Simulation summary

nitrogen(IV) oxide (NO2) (space group P-1), at 4.5 GPa | HSE06+D3 | longest center-to-vertex distance in the O coordination polyhedron: 1.187 Å | volume change: -20.22 %